At the PBEsol on HSE06 geometries level, the Si-vacancy pair (Si_Ga–Vac_Ga) in GaP (gallium phosphide) (charge -1, spin 1/2, about C1 symmetry, nucleus: P with 3 Ga at 2.31 to 2.33 Å, 3.63 Å from the atom with the most spin) (remark: rough, as it's sensitive to the k-mesh; the isotropic part lacks core polarization; in a test radical the isotropic part was over 25% off the all-electron value) shows an isotropic ³¹P hyperfine coupling a of 11.3 MHz and an axial ³¹P hyperfine coupling b (A∥ = a + 2b) of 5.13 MHz.

At the PBEsol on HSE06 geometries level, P on Si's site next to Ti on Si's site in 4H-SiC [P63mc] (4H polytype, charge 0, spin 1/2, on the quasi-cubic site of Si and the quasi-cubic site of Si, about C1 symmetry, nucleus: P with 4 C at 1.75 to 1.83 Å, part of the defect, 3.16 Å from the atom with the most spin) (remark: the isotropic part lacks core polarization; in a test radical the isotropic part was over 25% off the all-electron value) shows an isotropic ³¹P hyperfine coupling a of 251 MHz and an axial ³¹P hyperfine coupling b (A∥ = a + 2b) of 4.55 MHz.

At the r²SCAN on HSE06 geometries level, In on P's site in zinc-blende InP [F-43m] (charge +3, spin 1/2, about Cs symmetry, nucleus: P with 4 In at 2.54 to 2.56 Å, 7.39 Å from the atom with the most spin, mean of 2 alike) (remark: this charge is never the stable one; the isotropic part lacks core polarization) shows an isotropic ³¹P hyperfine coupling a of 23.2 MHz and an axial ³¹P hyperfine coupling b (A∥ = a + 2b) of 5.83 MHz.

At the PBEsol on HSE06 geometries level, the P-Y pair (P_Si–Y_Hf) in hafnon (HfSiO4) (charge -1, spin 1/2, about C1 symmetry, nucleus: P with 4 O at 1.58 to 1.68 Å, part of the defect and with the most spin) (remark: this charge is never the stable one; the isotropic part lacks core polarization; in a test radical the isotropic part was over 25% off the all-electron value) shows an isotropic ³¹P hyperfine coupling a of 2664 MHz and an axial ³¹P hyperfine coupling b (A∥ = a + 2b) of 116 MHz.